Computed values

At the PBEsol on rescaled r2SCAN geometries level, a substrate-free layer, 0.44 nm thick, parallel to the (100) plane of cobalt disilicide (space group Fm-3m) (3-atomic-layer slab, Si termination on both surfaces, 300 K, current ∥ [001]) (remark: not checked against measurements) shows a width-normalised ballistic conductance for a chemical potential shift of -0.2 eV of 7.62 G₀/nm, a width-normalised ballistic conductance for a chemical potential shift of -0.1 eV of 7.64 G₀/nm, a width-normalised ballistic conductance for a chemical potential shift of +0.1 eV of 8.11 G₀/nm and a width-normalised ballistic conductance for a chemical potential shift of +0.2 eV of 7.98 G₀/nm. At the PBEsol + non-self-consistent spin-orbit coupling on rescaled r2SCAN geometries level, a substrate-free layer, 1.11 nm thick, parallel to the (111) plane of iridium (space group Fm-3m) (5-atomic-layer slab, ordered O adsorption on the top side at a coverage of 7.8 × 10¹⁴ atoms/cm², conduction along [1-21] at 300 K) (remark: not checked against measurements) shows a width-normalised ballistic conductance for a chemical potential shift of -0.2 eV of 19.9 G₀/nm, a width-normalised ballistic conductance for a chemical potential shift of -0.1 eV of 19.5 G₀/nm, a width-normalised ballistic conductance for a chemical potential shift of +0.1 eV of 19.4 G₀/nm and a width-normalised ballistic conductance for a chemical potential shift of +0.2 eV of 18.0 G₀/nm. At the PBEsol on rescaled r2SCAN geometries level, a free-standing 0.67 nm thick (110) film of Mo (space group Im-3m) (3 atomic layers, with 7.1 N atoms/nm² adsorbed in an ordered layer on the top face, 300 K, current along [1-1-1]) (remark: not checked against measurements) shows a ballistic conductance normalised to width of 8.79 G₀/nm, a specific ballistic conductance G_b/A of 1.03 ×10¹⁵ S/m², a per-area ballistic conductance ratio (G/A)/(G/A)_bulk of 0.795, a (σ/τ)/(σ/τ)_bulk at equal constant τ of 0.492 and a G_bal/G_bal,clean along the same crystal direction of 0.624. At the RPBE on rescaled r2SCAN geometries level, a substrate-free layer, 1.04 nm thick, parallel to the (100) plane of ruthenium aluminide (space group Pm-3m) (7 atomic layers, Al-terminated on both sides, ordered H adlayer of 5.6 atoms/nm² on the top surface, T = 300 K, transport along [010]) (remark: not checked against measurements) shows a width-normalised ballistic conductance for a chemical potential shift of -0.2 eV of 11.9 G₀/nm, a width-normalised ballistic conductance for a chemical potential shift of -0.1 eV of 11.8 G₀/nm, a width-normalised ballistic conductance for a chemical potential shift of +0.1 eV of 8.61 G₀/nm and a width-normalised ballistic conductance for a chemical potential shift of +0.2 eV of 7.60 G₀/nm.